K$_2$Tl$_2$CdCl$_6$ (C2/m, #12) / r2SCAN+rVV10 / m$_e$*: 0.58 m0
BaAu2(SO4)4 (C2/m) / r²SCAN / m$_e$*: 21.00 m0
BiTeO$_4$ (Cc, #9) / r²SCAN / m$_e$*: 0.94 m0
Sr$_2$PdH$_4$ (Pnma, #62) / r²SCAN / m$_e$*: 0.79 m0
CsNaTiSe$_3$ (Cmcm, #63) / r2SCAN+rVV10 / m$_e$*: 0.88 m0
beta-Ga2Se3 (Cc) / r²SCAN / m$_e$*: 0.20 m0
Gd$_2$Ag$_2$TeSe$_3$ (Cm, #8) / r2SCAN+rVV10 / m$_e$*: 0.45 m0
C$_6$H$_4$N$_2$S$_4$ (P2$_1$/c, #14) / r2SCAN+rVV10 / m$_e$*: 2.10 m0
NaAu$_2$PSe$_4$ (I222, #23) / r2SCAN+rVV10 / m$_e$*: 0.87 m0
AgVF6 (P42/mcm) / r²SCAN / m$_e$*: 24.00 m0
CdO (P6$_3$/m, #176) / r²SCAN / m$_e$*: 0.17 m0; vs observed: CdO (Fm-3m): electron mass 0.3 m_e
EuYAuTe3 (Cmcm) / r2SCAN+rVV10 / m$_e$*: 0.55 m0